Simulation summary

DD-RSH-CAM gives Mo incorporated on the Al sublattice in ordered In0.25Al0.75P in P-43m, cubic (alloy with an ordered atomic arrangement) a distance from the Mo atom to its nearest neighbour, P (charge +1) of 2.38 Å, a displacement of the Mo atom from the lattice site (charge +1) of 0.01 Å, a distance from the Mo atom to its nearest neighbour, P (charge 0) of 2.43 Å, a displacement of the Mo atom from the lattice site (charge 0) of 0.01 Å, a distance from the Mo atom to its nearest neighbour, P (charge -1) of 2.46 Å and a displacement of the Mo atom from the lattice site (charge -1) of 0.01 Å.